Crystal  Symmetry  Functional  Remark  ΔE_f [eV/atom]
PdBaSb2  Cmcm, no. 63  vdW-DF-cx  -  -0.8
Sn2Cd2S3Se  Cm, no. 8  r²SCAN  -  -0.6
Co3ScLu2C6  C2, no. 5  r2SCAN+rVV10  -  -0.4
Al2CuZnNi4  Cmmm, no. 65  r²SCAN  -  -0.4
NiPdF6  R-3, no. 148  revTPSS  doubtful: it includes the strain energy of another functional's geometry  -1.4
Tl2HgCl2  I4/mmm, no. 139  PET-MAD-S 1.6 (machine-learned potential)  -  -0.8
Ca3Te2Se  Immm, no. 71  SevenNet-l3i5 (machine-learned potential)  -  -1.8
Pb5S3Se2  Immm  MACE-MPA-0 (machine-learned potential)  -  -0.6